DFT results

Within rVV10, orthorhombic Cr₂OSBr₂ in Pmmn (at 1.5 GPa) is found to have a volume per atom of 19.7 Å3/atom.
cubic NbMnRuGa in F4̄3m (-4.5% biaxial strain in the (001) plane) was studied in LDA, where its volume per atom equals 13.0 Å3/atom.
triclinic SrAg₂GeS₂Se₂ in P1 (-3% biaxial strain in the (010) plane) was studied in r2SCAN, where its volume per atom equals 23.9 Å3/atom.
Within r2SCAN, trigonal Pt₂ZnGe₂ in P3̄m1 is found to have a volume per atom of 16.8 Å3/atom.